Compound	Case	Functional	Remark	Mo 3d5/2 binding energy (referenced to the Fermi level, calibrated to one measured line) [eV]	Binding energy offset of the molybdenum 3d5/2 photoemission peak from the substrate's own peak [eV]
bare Mo(110) surface	surface Mo atom (bonded to 10 Mo, and to I of the adsorbate; level with the adsorbate-free surface's top heavy atom; one of 6 alike) beside reacted SiH2I2 (split into Si (on Mo), 2 × H (on Mo) and 2 × I (on Mo)), adsorbate coverage of 0.89 per nm²	RPBE ΔSCF on r2SCAN+rVV10 geometries	its lab check passed, but had no case like this; other products may be lower	227.63	-0.26